Simulation summary

Task: estimate the r2SCAN+rVV10 result for Ga2MnSe4 (I-4).
Answer: electron effective mass 0.64 m_e

Task: estimate the r2SCAN+U result for Li2CoAlO4 (R-3m).
Answer: total magnetic moment per atom 0.00 μB per atom

Q: What does DFT-r2SCAN give for InPd2K2 (P4/nmm) (wavelength: 633, thickness: 10)?
A: The CIELAB red–green component is 7, the b* component in CIE L*a*b* color space is 10, the chroma √(a*² + b*²) is 12, the solar absorptance αs (flat surface) is 34 %, the visible light transmittance of a film 10 nm thick is 70 % and the width of the hyperbolic energy window is 0.00 eV.

Q: What does DFT-HSE06 give for Cs2In2(Te4O10)(TeO3)2 (P-1) (remark: without LO-TO splitting)?
A: The ω_max(Γ) is 814 1/cm.

Task: estimate the DFT-r2SCAN result for orthorhombic ScLaO3 (Pnma).
Answer: εs 30.0
In the lab, it shows a static permittivity of 30 (298 K).

Q: What does DFT-HSE06 give for ScCuTe2 (R3m)?
A: The calculated Eg (direct) is 1.55 eV and the mass per unit volume is 5.67 g/cm3.

Task: estimate the anisotropic Eliashberg theory in PBEsol result for TlAg2Sb (P-6m2).
Answer: Tc (aniso. Eliashberg) 0.8 K

Task: estimate the DFT-HSE06 result for CsSbO4H4 (C2).
Answer: calculated band gap 4.24 eV

Task: estimate the a learned potential, quasi-harmonic to first order, on a structure that the potential relaxed and DFT didn't result for Tl2HgLi3 (P-3m1).
Answer: direction-averaged linear CTE at room temperature (MLIP) 33.7 ppm/K, average Grüneisen parameter at room temperature from a machine-learning potential 1.69, constant-volume temperature derivative of pressure at room temperature from a machine-learned force field 3.43 MPa/K, linear thermal expansion coefficient along the a axis at room temperature from a machine-learning potential 32.8 ppm/K, b-axis CTE at room temperature (ML potential) 32.8 ppm/K and thermal expansion coefficient along the c axis at room temperature from a machine-learned potential 35.4 ppm/K

Q: What does r2SCAN+rVV10 give for LiNbO3-type TaLiO3?
A: The total magnetic moment per atom is 0.00 μB per atom.

Task: estimate the DFT-r2SCAN result for GdMnNiB6 (Imm2).
Answer: B0 221 GPa

Q: What does DFT-r2SCAN give for AlScGeH (P4/nmm)?
A: The ΔEf is -0.39 eV atom⁻¹.